r2SCAN run on Pt₈SnGe in C2/m, No. 12 finished: avg. NN distance at the Pt site (11 neighbors) = 2.838 angstrom